DFT results

We ran DFT (r2SCAN) on Ta2Ir in I4/mmm and found that its mean density of states in a window of roughly ±0.2 eV centred on E_F is 0.936 states/eV per atom, its average Fermi velocity is 3.723 10⁵ m/s, its arithmetic mean of the Voigt and Reuss shear moduli is 46.52 GPa, its Young's modulus (Voigt–Reuss–Hill average) is 131.6 GPa, its elastic stiffness constant C11 is 354.1 GPa and its elastic stiffness constant C12 is 193.2 GPa.